Computed values

crystal	space group	functional	volume [Å³/atom]
KIn2ClBr2	No. 139	PBEsol	33.2